Calculated properties

According to PET-OMat-S (machine-learned potential), Ba_Sr in Sr2IrPt3Ge4 [C222] (1 in every 6 substituted) has a substitution energy E_sub of 0.44 eV.
According to PBEsol, a (10-10) film of Ti3Nb3GeSi2 (about 12 Å thick (on the ordered crystal's own axes), with Sn for the outermost Si) has a density of states N(E) averaged over approximately E_F ± 0.2 eV of 0.774 states/eV per atom.
At the WC level, neutral V_Ga (next to 3 N and 1 P) in Ga2Al3N2P3 [P1] (30-atom supercell, referenced to the pure elements) (remark: doubtful: it includes the strain energy of another functional's geometry) shows an energy of formation of 4.28 eV.
According to AK13, vanadium incorporated on the scandium sublattice in 2H-ScCuO2 (1 in every 8 substituted) has a total spin moment per cell of 2.001 μB and a largest local magnetic moment (spin contribution) of 1.928 μB.
According to LDA, Hg_In in InGa2AlP4 [Pm] (1 in every 4 substituted) (remark: doubtful: it includes the strain energy of another functional's geometry) has a substitution energy E_sub of 1.32 eV.
At the LDA level, Zr3V3C [Fd-3m] shows a density of states N(E) averaged over approximately E_F ± 0.4 eV of 1.266 states/eV per atom.
According to rVV10, a sheet of CdAt2 [R-3m] (4 layers) has an electron band mass of 0.12 m_0.
According to r2SCAN+SOC, Au9Cu [P2/m] (remark: doubtful: it includes the strain energy of another functional's geometry) has a formation energy of 0.00 eV/atom.
According to HSE06+D3(BJ), Te6AsP7 [Pm] (remark: doubtful: it includes the strain energy of another functional's geometry) has a mixing energy relative to Te3As4 and Te3P4 in the R-3m structure of -12.51 meV per atom.
According to LDA, the (100) surface of Al5P2As3 [C2] (13.3 Å film) (remark: doubtful: it includes the strain energy of another functional's geometry) has a surface energy of 1.65 J m⁻².
At the HSE06 level, the (001) surface of CsHg2InSe4 [I222] (13.8 Å film) shows a calculated energy band gap of 2.62 eV.
At the r2SCAN level, Sb_Hg (site 1 of 2) in Hg2ZnTe3 [P3m1] (1 in every 8 substituted) shows a calculated max. energy gap near E_F of 0.263 eV and a calculated HOMO-LUMO gap of 0.000 eV.
At the r2SCAN level, Ir_Si in reidite (ZrSiO4) (25% Ir doping) shows a c-axis lattice parameter of 10.48 Å, a mean distance between the dopant and its 4 nearest neighbours of 1.948 Å and a volume change per atom of 3.596 %.
According to PET-MAD-S 1.6 (machine-learned potential), Mg5SSe4 [I-4] has a compression modulus of 49 GPa.
At the vdW-DF3-opt2 level, Ge_In (site 2 of 6) in In6NP4As [P3m1] (1 in every 18 substituted) shows a calculated HOMO-LUMO gap of 0.000 eV.
According to LDA, the (100) CoCu4Al5 surface [C2/m] (20.0 Å thick layer) has a calculated energy band gap of 0.00 eV.